First-principles data

[VO2(H2PO4)(H2O)3] (solvent: water) (octahedral, singlet, ligand bound by 1 phosphoryl O, protonated at phosphoryl O ×2; ligand, in any protonation state: phosphate) was studied in B3LYP-D4/C-PCM with 12 explicit outer waters, where its mean bond length from V to the ligand's phosphoryl O equals 1.940 Å, its mean bond length from V to oxo equals 1.619 Å, its mean bond length from V to water equals 2.204 Å, its number of hydrogen bonds donated to the outer waters equals 6 and its number of hydrogen bonds accepted from the outer waters equals 7.